Simulation summary

magnesium metaniobate (space group C2/m) by HSE06 -> incompressibility 116 GPa
TaCu3 (space group Pm-3m) by rev-vdW-DF2 -> incompressibility 164 GPa
AuTi2Zn (space group I4/mmm) by PET-OMat-S (machine-learned potential) -> incompressibility 111 GPa
Zr2GaN (space group P63/mmc) by PBEsol -> incompressibility 158 GPa
CaNaP (space group F-43m) by PET-OMat-S+D3(BJ) (machine-learned potential) -> incompressibility 41 GPa
AsCTiW (space group P-6m2) by PBEsol -> incompressibility 223 GPa
Ca3Se2Te (space group P-3m1) by PBEsol -> incompressibility 48 GPa
Ge3P4 (space group P-43m) by PET-OMAD-S (machine-learned potential) -> incompressibility 63 GPa
AgIr2Zn4 (space group Cmmm) by SevenNet-l3i5 (machine-learned potential) -> incompressibility 141 GPa
CaF6LiY (space group P3) by r2SCAN -> incompressibility 86 GPa
Be3Mg2S2Se3 (space group R3m) by PET-OMAD-S (machine-learned potential) -> incompressibility 65 GPa
ZrMoN (space group P4/nmm) by MACE-MPA-0 (machine-learned potential) -> incompressibility 265 GPa
Zr3PtCu2Zn3 (space group P-62m) by r2SCAN (remark: doubtful: it relaxed to a cell whose proportions differ from the given one's by over 8%) -> incompressibility 137 GPa
Ti2AgNiAl2 (space group P-6m2) by EAM (force field) -> incompressibility 83 GPa
LaCuIn (space group P63/mmc) by r2SCAN (remark: doubtful: it relaxed to a cell whose proportions differ from the given one's by over 8%) -> incompressibility 59 GPa
In2SnTe5 (space group P1) by PET-MAD-S 1.6 (machine-learned potential) -> incompressibility 15 GPa
N2TiW (space group Pmm2) by PET-OMAD-S (machine-learned potential) -> incompressibility 313 GPa
TiPt2Cu (space group I4/mmm) by EAM (force field) -> incompressibility 207 GPa
Ni2PdTi6W3 (space group Immm) by PBEsol -> incompressibility 192 GPa
CdPbSe4Sn2 (space group P2/m) by MACE-MPA-0 (machine-learned potential) -> incompressibility 48 GPa
CdSnTe4Zn2 (space group C2/m) by PET-OMat-S (machine-learned potential) -> incompressibility 47 GPa
CrLu2O6 (space group I-42m) by PBEsol -> incompressibility 143 GPa
Ir2InPb (space group P4/mmm) by PBEsol -> incompressibility 170 GPa
AsIn3PSb (space group P3m1) by PET-MAD-S 1.6 (machine-learned potential) -> incompressibility 53 GPa
CuMgSr (space group P4/nmm) by HSE06 -> incompressibility 28 GPa
NbNi2Si2 (space group P4/mbm) by PET-OMat-S (machine-learned potential) -> incompressibility 185 GPa
BaO4 (space group C2/c) by MACE-MPA-0 (machine-learned potential) -> incompressibility 51 GPa
Au2Cu2SbSn (space group I4mm) by MACE-MPA-0 (machine-learned potential) -> incompressibility 79 GPa
Br3SbSr3 (space group Pm-3m) by PET-MAD-S 1.6 (machine-learned potential) -> incompressibility 29 GPa
chalcopyrite lithium gallium ditelluride (space group I-42d) by PBEsol -> incompressibility 29 GPa
BaNiO4Sr2 (space group C2/c) by PET-OMat-S (machine-learned potential) -> incompressibility 76 GPa
ordered Ti5Al0.5Ga0.5 (space group C2/m) by PET-OMat-S (machine-learned potential) -> incompressibility 105 GPa